DFT results

ordered W0.5Mo0.5SSe (Cm, No. 8), freestanding sheet, 1 layer
functional: PBE+D3(BJ)
remark: doubtful
E_vac − E_CBM: 3.57 eV

(010) ordered CsO3Br0.5Cl0.5 surface (Cm, No. 8), 12.8 Å film
functional: PBE+D4
E_vac − E_CBM: 2.37 eV

(10-10) h-MgO surface, 18.3 Å film
functional: PBE
E_vac − E_CBM: 2.16 eV
experiment: MgO (rocksalt, Fm-3m): electron affinity 0.85 eV (300 K)

(11-20) SSeTeZn3 surface (P3m1, No. 156), 4.1 Å film
functional: PBE
E_vac − E_CBM: 3.25 eV

(11-20) In3NP2 surface (P3m1, No. 156), 7.9 Å film
functional: PBEsol
E_vac − E_CBM: 4.51 eV

(100) Mg3SSe2 surface (I-4m2, No. 119), 8.3 Å film
functional: HSE06@PBE
E_vac − E_CBM: 3.10 eV

(11-20) wurtzite CdS surface, 6.2 Å film
functional: PBEsol
E_vac − E_CBM: 4.05 eV
experiment: CdS (P63mc): electron affinity 4.5 eV (approximate value)

(010) Al3AsPSb surface (Imm2, No. 44), 4.1 Å film
functional: PBE+D3(BJ)
E_vac − E_CBM: 3.75 eV

(100) AsTa surface (I4_1md, No. 109), 3.5 Å film
functional: r2SCAN
E_vac − E_CBM: 4.76 eV

ordered In0.5Ga0.5S (R3m, No. 160), freestanding sheet, 1 layer
functional: LDA
remark: doubtful
E_vac − E_CBM: 4.88 eV

(001) B1 ClCs surface, 10.3 Å film
functional: PBEsol
E_vac − E_CBM: 1.11 eV

(010) GeN2Zn surface (P2_1/c, No. 14), 15.9 Å film
functional: HSE06@PBE
E_vac − E_CBM: 4.01 eV

O2PtZn (P4/nmm, No. 129), freestanding sheet, 3 layers
functional: PBE
E_vac − E_CBM: 5.07 eV

BiSbSeTe2 (R3m, No. 160), freestanding sheet, 3 layers
functional: HSE06
remark: doubtful
E_vac − E_CBM: 4.08 eV

(110) xenotime O4PY surface (I4_1/amd, No. 141), 12.2 Å film
functional: r2SCAN
E_vac − E_CBM: 2.16 eV

CGe2O2 (I-4m2, No. 119), freestanding sheet, 4 layers
functional: LDA
E_vac − E_CBM: 6.53 eV

(11-20) ordered Cd0.5Zn0.5S0.5Se0.5 surface (P3m1, No. 156), 4.1 Å film
functional: PBE
E_vac − E_CBM: 3.61 eV

Li2NbBiO6 (R-3), (11-20) surface, 5.2 Å film
functional: PBE
E_vac − E_CBM: 5.47 eV

(010) GeSi4Sn surface (Imm2, No. 44), 18.0 Å film, hydrogen-capped
functional: WC
E_vac − E_CBM: 3.76 eV

β-Si3N4 (P63/m), (0001) surface, 4.4 Å film
functional: PBEsol
E_vac − E_CBM: 4.60 eV
experiment: Si3N4 (amorphous): electron affinity 2 eV

(0001) phenacite-type Ge3N4 surface, 4.7 Å film
functional: HSE06@PBE
E_vac − E_CBM: 5.59 eV

ZrSnS4, sheet
functional: LAK
E_vac − E_CBM: 6.17 eV

(100) O2Ti-B surface, 11.8 Å film
functional: LDA
E_vac − E_CBM: 5.17 eV
experiment: O2Ti (phase not stated): electron affinity 4.1 eV (from conduction band minimum versus vacuum)

GeSiN2O (P21), (001) surface, 4.8 Å film
functional: HSE06@PBE
E_vac − E_CBM: 3.54 eV

(001) lacunar spinel GaS8V4 surface (F-43m, No. 216), 4.8 Å film
functional: PBEsol
E_vac − E_CBM: 5.20 eV

(11-20) GaP surface (R-3m, No. 166), 3.9 Å film
functional: PBE
E_vac − E_CBM: 4.31 eV
experiment: GaP (cubic, F-43m): electron affinity 4 eV

(110) InSb-I surface, 11.5 Å film
functional: HSE06
E_vac − E_CBM: 3.71 eV
experiment: electron affinity 4.59 eV (single crystal, (110) face, photoelectric threshold minus gap)

ordered Hf0.5Zr0.5S2 (P2/m, No. 10), freestanding sheet, 2 layers
functional: r2SCAN+D3(BJ)-ATM
E_vac − E_CBM: 5.25 eV

MnBi2Te4 (R-3m), sheet, 1 layer
functional: vdW-DF-cx
E_vac − E_CBM: 4.00 eV

Sn2STe (Cm), (010) surface, 6.4 Å film
functional: PBEsol
E_vac − E_CBM: 4.17 eV

theta-Al2O3 (C2/m), (100) surface, 11.6 Å film
functional: HSE06
E_vac − E_CBM: 2.24 eV
experiment: Al2O3 (phase not stated): electron affinity 1 eV

(010) ordered Sn0.5Ge0.5 surface (P2_1/m, No. 11), 4.4 Å film, hydrogen-capped
functional: LDA
E_vac − E_CBM: 3.55 eV